Crystal  Method  Remark  Result
tetragonal ZnSnAs2(100)/cubic CaS(100)  r²SCAN+rVV10  -  W_sep 0.620 J m-2; smallest cross-interface atomic separation 2.58 Å; interface dipole Δ 1.01 eV
cubic TiN(100)/tetragonal Sr3Ti2O7(001), coincidence cell 2  r²SCAN+rVV10  this method failed a lab check: work of separation  W_sep 0.854 J m-2
P42/mnm NiF2(101) on P63/mmc BaNiO3(10-10)  r²SCAN+rVV10 with HSE06 band edges  -  valence band lineup (NiF2 measured from BaNiO3) -1.14 eV; conduction band lineup (NiF2 measured from BaNiO3) 1.65 eV
tetragonal TaAs(103) on a rhombohedral ZnTiO3(10-14) substrate  r²SCAN+rVV10 with HSE06 band edges  this method failed a lab check: a barrier's change between two metals on one substrate  Schottky barrier to the conduction band 0.778 eV; Schottky barrier to the valence band 3.98 eV
P63/mmc Ti(0001) on C2/c Lu2SiO5(11-1), fit 2  r²SCAN+rVV10  this method failed a lab check: work of separation  W_sep 1.95 J m-2
bilayer with Mo0.25W0.75S2 on top of MoSe2  r²SCAN+rVV10 with HSE06 band edges  this method failed a lab check: barrier for holes  valence band lineup (MoSe2 measured from Mo0.25W0.75S2) 0.345 eV
MgCu2-type YNi2(100)/cubic ZnS(100)  r²SCAN+rVV10  this method failed a lab check: work of separation  W_sep 2.94 J m-2
bilayer with CdCl2 on top of MoSi2N4  r²SCAN+rVV10 with HSE06 band edges  -  conduction band lineup (CdCl2 measured from MoSi2N4) -0.00562 eV
monoclinic ZrTe3(001)/hexagonal TiB2(10-11)  r²SCAN+rVV10  -  W_sep 1.08 J m-2; smallest cross-interface atomic separation 2.52 Å; ΔΦ (ZrTe3 relative to TiB2) 0.322 eV
P4/nmm LiOH(001) on Amm2 BaTiO3(100)  r²SCAN+rVV10  -  W_sep 0.689 J m-2; smallest cross-interface atomic separation 1.64 Å; interface dipole Δ -1.94 eV
H-phase Ti2AlN(0001)/trigonal Er2O2Se(0001)  r²SCAN+rVV10  -  smallest cross-interface atomic separation 2.04 Å; interface dipole Δ 2.53 eV
Fm-3m Ca(111) on Cmcm InVO4(010), fit 2  r²SCAN+rVV10  this method failed a lab check: work of separation  W_sep 3.80 J m-2